Simulation summary

Compound	Symmetry	Theory	Remark	Energy relative to the Pbcn structure [meV/atom]
α-quartz GeO2	-	GGA-PBE	doubtful	-39.35
cubic magnesium hydride (MgH2)	Pa-3	r²SCAN	-	34.66
bridgmanite (MgSiO3)	Pnma	MACE-MPA-0 (machine-learned potential)	-	230.6
tetragonal ZrO2	-	SevenNet-l3i5 (machine-learned potential)	-	-13.19